{"compound": "Si(110) with a monolayer of H (one on each outermost Si atom)", "system": "etch step (*Si)(*SiH)2SiH + H2O(g) + H2O(g) → (*Si)(*SiH)SiH(OH) + *SiH2 + H2O(g) (H2O breaking the Si-Si chain bond, with a second H2O as the proton's relay), simulation box with 1.25 nm² in-plane area", "method": "r2SCAN+rVV10", "remark": "its k-points omit Γ, so the gap may be too wide", "lowest unoccupied energy level of the slab relative to vacuum after the reaction step and removal of any gaseous product [eV]": -3.36}
{"compound": "α-cristobalite SiO2(101) functionalized with 4.9 NH2 groups per square nanometer", "system": "reaction N-H* + SiH3(NiPr2) → N-SiH3* + HNiPr2 (first ligand exchange), simulation box cross-sectional area: 1.63 nm2", "method": "HSE06-D3(BJ)//r2SCAN+rVV10", "remark": "the surface is metastable, as it has a lower form", "slab LUMO energy relative to vacuum after the reaction step (any gaseous product removed) [eV]": -0.81}